Simulation summary

Compound, Space group, Case, Theory, Result
Al3Cu3Nb2Ni3Ti, "Imm2, orthorhombic", -, r²SCAN+rVV10, E_f -0.38 eV atom⁻¹
MoS4Zr, "P-3m1, trigonal", "bromine at the sulfur position (BrS) (site 4 of 4), 1 in 32", rVV10, density of states within about 0.4 eV of the Fermi energy 0.338 states/eV per atom